Simulation summary

## isolated Ni adatom on one pseudomorphic Ni layer grown on Cu(111)
transition-state theory on r2SCAN+rVV10 with PBEsol's prefactor results
remark: not checked against measurements; the added element's arrangement is assumed
hop frequency per pathway in the easiest direction at 25 °C: 1.6e+10 s⁻¹
hop frequency per pathway in the easiest direction at 100 °C: 4.6e+10 s⁻¹

## single Cu adatom on W(110) with Pb in a quarter of its top layer
transition-state theory on RPBE with r2SCAN+rVV10's prefactor results
remark: not checked against measurements; the added element's arrangement is assumed
hop frequency per pathway in the easiest direction at 25 °C: 6.7 s⁻¹
hop frequency per pathway in the easiest direction at 100 °C: 1800 s⁻¹
hop frequency per pathway in the easiest direction at 250 °C: 1e+06 s⁻¹
hop frequency per pathway in the easiest direction at 400 °C: 3.5e+07 s⁻¹

## single Co adatom on Mo(110) with W in a quarter of its top layer
transition-state theory on r2SCAN+rVV10 results
remark: not checked against measurements; functionals disagree on its spin; the added element's arrangement is assumed
hop frequency per pathway in the easiest direction at 25 °C: 6100 s⁻¹
hop frequency per pathway in the easiest direction at 100 °C: 340000 s⁻¹
hop frequency per pathway in the easiest direction at 250 °C: 3.2e+07 s⁻¹
hop frequency per pathway in the easiest direction at 400 °C: 4.1e+08 s⁻¹

## a single Cu adatom on Ta(110) with Ni in a quarter of its top layer
transition-state theory on PBEsol results
remark: not checked against measurements; the added element's arrangement is assumed
hop frequency per pathway in the easiest direction at 25 °C: 100 s⁻¹
hop frequency per pathway in the easiest direction at 100 °C: 13000 s⁻¹
hop frequency per pathway in the easiest direction at 250 °C: 3.1e+06 s⁻¹
hop frequency per pathway in the easiest direction at 400 °C: 6.5e+07 s⁻¹